Mg-Cu-Ga compound Mg₆CuGa₂ (P-62m, hexagonal)
functional: r2SCAN
formation energy: -0.12 eV/atom